Calculated properties

- MgNb2Rh3 in P4/mmm: PET-OMat-S (machine-learned potential) single-crystal elastic constant C44 78.70 GPa, ν$_{VRH}$ 0.335
- Ca2BiSbO6 in R3: PBEsol single-crystal elastic constant C44 57.77 GPa, ν$_{VRH}$ 0.314, longitudinal wave speed c$_L$ in a polycrystal 5.671 km s⁻¹, v$_t$ (polycrystal) 2.956 km s⁻¹, θ$_D$ from elastic constants 407.4 K
- MoVAl$_6$ in P4/mmm, no. 123: PET-MAD-S 1.6 (machine-learned potential) single-crystal elastic constant C44 100.4 GPa, ν$_{VRH}$ 0.211
- MgTiIrGa in F$\bar{4}$3m, no. 216: PBEsol single-crystal elastic constant C44 116.3 GPa, ν$_{VRH}$ 0.334
- RbBrF$_2$ in R$\bar{3}$m, no. 166: SevenNet-l3i5 (machine-learned potential) (remark: doubtful: it relaxed to a cell whose proportions differ from the given one's by over 8%) single-crystal elastic constant C44 0.99 GPa, ν$_{VRH}$ 0.417, longitudinal wave speed c$_L$ in a polycrystal 2.326 km s⁻¹, v$_t$ (polycrystal) 0.876 km s⁻¹, θ$_D$ from elastic constants 98.15 K
- Be$_2$Zn$_5$S$_4$Se$_3$ in R3m, no. 160: PET-OMAD-S (machine-learned potential) single-crystal elastic constant C44 29.89 GPa, ν$_{VRH}$ 0.296, longitudinal wave speed c$_L$ in a polycrystal 5.207 km s⁻¹, v$_t$ (polycrystal) 2.802 km s⁻¹, θ$_D$ from elastic constants 348.7 K
- Cu$_6$ZnGa in P$\bar{6}$m2, no. 187: PET-MAD-S 1.6 (machine-learned potential) single-crystal elastic constant C44 48.08 GPa, ν$_{VRH}$ 0.311, longitudinal wave speed c$_L$ in a polycrystal 4.785 km s⁻¹, v$_t$ (polycrystal) 2.504 km s⁻¹, θ$_D$ from elastic constants 364.1 K
- KRhO$_2$ in P$\bar{3}$m1, no. 164: MACE-MPA-0 (machine-learned potential) single-crystal elastic constant C44 22.32 GPa, ν$_{VRH}$ 0.320, longitudinal wave speed c$_L$ in a polycrystal 5.377 km s⁻¹, v$_t$ (polycrystal) 2.765 km s⁻¹, θ$_D$ from elastic constants 386.7 K
- AgLi$_4$NBr$_2$ in R$\bar{3}$m, no. 166: MACE-MPA-0 (machine-learned potential) single-crystal elastic constant C44 10.48 GPa, ν$_{VRH}$ 0.314, longitudinal wave speed c$_L$ in a polycrystal 3.791 km s⁻¹, v$_t$ (polycrystal) 1.974 km s⁻¹, θ$_D$ from elastic constants 256.7 K
- VCuAl in I4mm, no. 107: PET-OMAD-S (machine-learned potential) single-crystal elastic constant C44 128.2 GPa, ν$_{VRH}$ 0.293, longitudinal wave speed c$_L$ in a polycrystal 6.371 km s⁻¹, v$_t$ (polycrystal) 3.449 km s⁻¹, θ$_D$ from elastic constants 488.5 K
- Na$_2$MgCdAs$_2$ in P$\bar{4}$m2, no. 115: PET-OMAD-S (machine-learned potential) single-crystal elastic constant C44 15.85 GPa, ν$_{VRH}$ 0.270, longitudinal wave speed c$_L$ in a polycrystal 3.852 km s⁻¹, v$_t$ (polycrystal) 2.164 km s⁻¹, θ$_D$ from elastic constants 252.5 K
- Zr$_3$TiTe$_8$ in R$\bar{3}$m, no. 166: rVV10 single-crystal elastic constant C44 4.16 GPa, ν$_{VRH}$ 0.322
- Hf$_2$ZnC in P6$_3$/mmc, no. 194: PET-OMat-S (machine-learned potential) single-crystal elastic constant C44 50.62 GPa, ν$_{VRH}$ 0.258, longitudinal wave speed c$_L$ in a polycrystal 4.425 km s⁻¹, v$_t$ (polycrystal) 2.526 km s⁻¹, θ$_D$ from elastic constants 327.9 K
- Sr$_2$CaO$_2$ClBr in I4mm, no. 107: MACE-MPA-0 (machine-learned potential) single-crystal elastic constant C44 10.05 GPa, ν$_{VRH}$ 0.294, longitudinal wave speed c$_L$ in a polycrystal 4.531 km s⁻¹, v$_t$ (polycrystal) 2.446 km s⁻¹, θ$_D$ from elastic constants 291.0 K
- LaTi$_2$Al$_4$ in I4/mmm, no. 139: MACE-MPA-0 (machine-learned potential) single-crystal elastic constant C44 45.65 GPa, ν$_{VRH}$ 0.257, longitudinal wave speed c$_L$ in a polycrystal 5.814 km s⁻¹, v$_t$ (polycrystal) 3.327 km s⁻¹, θ$_D$ from elastic constants 411.5 K
- SrLaAg$_2$Sb$_2$ in P$\bar{3}$m1, no. 164: PET-MAD-S 1.6 (machine-learned potential) single-crystal elastic constant C44 28.70 GPa, ν$_{VRH}$ 0.266, longitudinal wave speed c$_L$ in a polycrystal 3.493 km s⁻¹, v$_t$ (polycrystal) 1.971 km s⁻¹, θ$_D$ from elastic constants 215.5 K